Calculated properties

Crystal & Space group & Case & Functional & Remark & Result \\
\hline
AgCrO$_3$F & C2/m & - & HSEsol & - & calculated electronic band gap 3.2 eV \\
Sc$_2$AgGa$_2$ & C2/m & - & MACE-MPA-0 (machine-learned potential) & - & volume per atom 20 Å^3/atom \\
Li$_2$MgCoF$_6$ & R3 & - & DFT-PBEsol & - & ΔH$_f$ -2.7 eV per atom \\
Ca$_2$TaPt$_3$Si$_4$ & P$\bar{4}$m2 & neutral silicon-site vacancy (site 1 of 3), vs. pure elements, 40 atoms/cell & TM & doubtful: it includes the strain energy of another functional's geometry & defect formation enthalpy ΔH$_f$ 1.7 eV \\
Mg$_2$WPd$_9$ & P4/mmm & magnesium-site aluminum, 1-in-8 replacement & PET-OMAD-S (machine-learned potential) & - & ΔE$_{sub}$ -0.7 eV \\
ScIBr & P2$_1$/m & nanosheet, 4-layer slab & rVV10 & doubtful: the cells may differ in a second way, such as a distortion that only some of them made, so their differences needn't come from the stated change & DOS within ~0.2 eV of E$_F$ 0.755 states/eV per atom \\
MgLuAlO4 & R3m & neutral O vacancy (next to 1 Al), 28-atom cell, from the pure elements & DFT-HSE06 & doubtful: it includes the strain energy of another functional's geometry & defect formation enthalpy ΔH$_f$ 6.7 eV \\
Ge$_3$AsP$_2$ & C2/m & nanosheet, 1-layer & rVV10 & - & ionization potential (IP) 5.6 eV \\
Na2PdCl6 & - & neutral Na-on-Pd antisite in a sheet, 36-atom cell & DFT-r2SCAN & - & vertical distance between the top and bottom atoms 3.262 Å; mean outward relaxation of the nearest neighbours around the defect 0.395 Å; maximum host-atom displacement Δr$_{max}$ 0.408 Å \\
CaCu$_2$Zn$_2$ & I4/mmm & neutral copper self-interstitial, vs. pure elements, 25 atoms/cell & DFT-HSE06 & doubtful: it includes the strain energy of another functional's geometry & defect formation enthalpy ΔH$_f$ 1.2 eV \\
stannite Cu$_2$CdGeS$_4$ & - & germanium-site boron, 1-in-4 replacement & DFT-PBEsol & - & ΔE$_{sub}$ 0.4 eV \\
Y$_2$CuGa & P4/mmm & - & BEEF-vdW & - & DOS within ~0.4 eV of E$_F$ 0.746 states/eV per atom \\
Sc$_2$MnS$_4$ & I4$_1$/amd & scandium-site yttrium, 1-in-8 replacement & DFT-r2SCAN & not the ground state & ΔE$_{sub}$ -0.3 eV \\
FeCo$_3$ & R$\bar{3}$m & - & DFT-PBEsol & - & net magnetization 1.8 μB per atom \\
A15 Fe & Pm$\bar{3}$n & (001) slab, 11.6 Å slab & DFT-PBEsol & - & net magnetization 2.2 μB per atom \\
BaSiO3 & P212121 & - & mBEEF & - & calculated widest gap in the density of states around E$_F$ 5.656 eV; calculated energy separation between the highest filled and lowest empty states 5.656 eV \\
MnRhP & P31m & rhodium-site copper, 1-in-9 replacement & DFT-HSE06 & doubtful: it includes the strain energy of another functional's geometry & ΔE$_{sub}$ 2.0 eV \\
Na$_2$TaBiO$_6$ & R3 & sodium-site mercury (site 2 of 2), 1-in-8 replacement & DFT-r2SCAN & - & cell parameter a 5.597 Å; change in cell volume per atom 1.891 % \\
MgYPt$_4$Al$_2$ & R$\bar{3}$m & - & DFT-PBEsol & - & volume per atom 17 Å^3/atom \\
V$_2$AlC MAX phase & - & carbon-site selenium, 1-in-8 replacement & DFT (LDA) & doubtful: it includes the strain energy of another functional's geometry & ΔE$_{sub}$ 3.9 eV \\
Hf$_2$Ni$_4$ZnGa & P$\bar{3}$m1 & (10$\bar{1}$0) slab, 10.5 Å slab & r2SCAN+rVV10 & - & surface energy σ 2.8 J/m² \\
CuIrS$_2$ & - & thin film exposing the (11$\bar{2}$0) face, ~14 Å thick, indexed on the ordered crystal's axes, outermost Ir replaced by Rh & optPBE-vdW & - & ionization potential (IP) 5.4 eV \\
Zr$_2$NiZn$_3$ & P6$_3$/mmc & (10$\bar{1}$0) slab, 4.4 Å slab & PET-OMat-S (machine-learned potential) & - & surface energy σ 1.4 J/m² \\
SrCo$_2$Ga$_2$ & P4/nmm & - & DFT-PBEsol & - & lowest optical-branch frequency at the BZ center (negative for an imaginary mode) 69.97 cm^-1 \\